DFT results

1. Zn2GeSe4 (I-42m): r²SCAN shifted to the HSE06 gap calculated onset above band gap 0.06 eV, onset of direct absorption at 10 per μm 3.04 eV, direct absorption at 589 nm 0.00 per μm, efficiency of an ideal solar cell 0.5 μm thick by direct absorption 10.7 %
2. NaAgPuCl6 (P-31c): r²SCAN+rVV10 shifted to the HSE06 gap calculated onset above band gap 0.03 eV, onset of direct absorption at 10 per μm 2.45 eV, direct absorption at 589 nm 7.7 per μm, efficiency of an ideal solar cell 0.5 μm thick by direct absorption 21.3 %
3. Ba6BiSb2As (P21/c): r²SCAN+rVV10 shifted to the HSE06 gap calculated onset above band gap 0.17 eV, onset of direct absorption at 10 per μm 1.83 eV, direct absorption at 589 nm 23 per μm, efficiency of an ideal solar cell 0.5 μm thick by direct absorption 28.5 %
4. CsAu3S2 (P-3m1): r²SCAN+rVV10 shifted to the HSE06 gap calculated onset above band gap 0.09 eV, onset of direct absorption at 10 per μm 3.26 eV, direct absorption at 589 nm 0.00 per μm, efficiency of an ideal solar cell 0.5 μm thick by direct absorption 8.2 %
5. CuV2(P2O7)2 (P21/c): r²SCAN+U shifted to the HSE06 gap calculated onset above band gap 0.03 eV, onset of direct absorption at 10 per μm 2.60 eV, direct absorption at 589 nm 0.00 per μm, efficiency of an ideal solar cell 0.5 μm thick by direct absorption 9.0 %
6. NaRhSe2 (P-3m1): r²SCAN shifted to the HSE06 gap calculated onset above band gap 0.25 eV, onset of direct absorption at 10 per μm 2.07 eV, direct absorption at 589 nm 18 per μm, efficiency of an ideal solar cell 0.5 μm thick by direct absorption 22.2 %
7. CeNp3O8 (Cmmm): r²SCAN shifted to the HSE06 gap calculated onset above band gap 0.07 eV, onset of direct absorption at 10 per μm 2.14 eV, direct absorption at 589 nm 4.6 per μm, efficiency of an ideal solar cell 0.5 μm thick by direct absorption 20.7 %
8. CsAgCu2Se2 (C2/m): r²SCAN+rVV10 shifted to the HSE06 gap calculated onset above band gap 0.09 eV, onset of direct absorption at 10 per μm 2.98 eV, direct absorption at 589 nm 0.00 per μm, efficiency of an ideal solar cell 0.5 μm thick by direct absorption 8.7 %
9. K2SrNpBr8 (P2/m): r²SCAN+rVV10 shifted to the HSE06 gap calculated onset above band gap 0.02 eV, onset of direct absorption at 10 per μm 5.05 eV, direct absorption at 589 nm 0.00 per μm, efficiency of an ideal solar cell 0.5 μm thick by direct absorption 10.5 %
10. YCuS2 (P-421m): r²SCAN shifted to the HSE06 gap calculated onset above band gap 0.27 eV, onset of direct absorption at 10 per μm 3.08 eV, direct absorption at 589 nm 0.00 per μm, efficiency of an ideal solar cell 0.5 μm thick by direct absorption 9.3 %
11. GdAgZnP2 (P3m1): r²SCAN shifted to the HSE06 gap calculated onset above band gap 0.47 eV, onset of direct absorption at 10 per μm 1.78 eV, direct absorption at 589 nm 39 per μm, efficiency of an ideal solar cell 0.5 μm thick by direct absorption 18.8 %
12. Y2SiBr2 (R-3m): r²SCAN+rVV10 shifted to the HSE06 gap calculated onset above band gap 0.46 eV, onset of direct absorption at 10 per μm 0.89 eV, efficiency of an ideal solar cell 0.5 μm thick by direct absorption 8.0 %